mBEEF gives Ca2Cu3AlGe4 in P-4m2 an average DOS within approximately ±0.4 eV of the Fermi level of 0.265 states/eV per atom.

rSCAN gives the (001) surface of monoclinic beryllium diphosphide (BeP<sub>2</sub>) in P2<sub>1</sub>/c (t<sub>film</sub> = 10.3 Å) an electron affinity (EA) of 5.0 eV.

r2SCAN+rVV10 gives neutral interstitial cesium (Cs<sub>i</sub>) in trigonal CsMnVCl<sub>6</sub> in P312 (27-site supercell, all Δμ = 0 relative to the elemental phases) (remark: doubtful: the reference from which the result counts may be unsound) a defect formation enthalpy ΔH<sub>f</sub> of -3.2 eV.

r2SCAN+D3(BJ) predicts that lead on the bismuth site (PbBi) in rhombohedral SrBi<sub>2</sub>O<sub>4</sub> in R-3m (1 out of 8) has a substitution energy of 1.2 eV.

HSE12 gives a slab cut parallel to the (110) plane of LaNi<sub>3</sub>Zn<sub>2</sub> (thickness t ≈ 12 Å (ordered-cell indices), Co substitution at the outermost Ni sites) an average DOS within approximately ±0.2 eV of the Fermi level of 0.306 states/eV per atom, a spin polarization near the Fermi level of -7.45 % and a max. atomic spin moment m<sub>s</sub> of 1.891 Bohr magnetons.

MACE-MPA-0 (machine-learned potential) predicts that cubic TiMnRuSn in F-43m (remark: without LO-TO splitting) has a maximum zone-center phonon frequency (no LO-TO splitting) of 245 cm⁻¹.

MACE-MPA-0 (machine-learned potential) predicts that tetragonal Mn<sub>6</sub>SiGeC<sub>2</sub> in I-42m has an enthalpy of formation of -0.2 eV per atom.

PET-OMAD-S (machine-learned potential) predicts that cubic ScAuCuGa in F-43m (remark: without LO-TO splitting) has a maximum zone-center phonon frequency (no LO-TO splitting) of 229 cm⁻¹.

DFT (PBEsol) predicts that vanadium on the molybdenum site (next to 1 Mo, 3 Ta and 4 W) in trigonal Ta<sub>2</sub>W<sub>3</sub>Mo<sub>4</sub> in P-3m1 (1 out of 16) has an average DOS within approximately ±0.4 eV of the Fermi level of 0.436 states/eV per atom.

HISS predicts that rhombohedral Nb<sub>6</sub>Ru<sub>7</sub> in R-3m has a calculated band-gap energy of 0.0 eV.

DFT (PBEsol) gives monoclinic TiTaNb<sub>3</sub> in C2/m a softest optical mode frequency at q = 0 (negative if unstable) of 76.28 cm⁻¹.

HSEsol gives HfPdCu in I4mm a calculated band-gap energy of 0.0 eV.